Computed values

Task: estimate the PBEsol result for a neutral vacant Pt site (next to 4 Ni, 7 Pt and 1 Si) in Ni2Pt5Si in #55 (32-atom cell).
Answer: N(E) within ~0.4 eV of EF 1.107 states/eV per atom, spin polarisation of the electronic states near the Fermi level -17.98 %, total magnetic moment per cell 4.867 μ_B and highest spin moment of any atom 0.438 μ_B

Q: What does HSE06 give for a neutral vacant Sr site (10-fold site) in Sr2ZnAsBi in #36 (30-atom cell, from the pure elements) (remark: doubtful: it includes the strain energy of another functional's geometry)?
A: The E_form is 4.1 eV.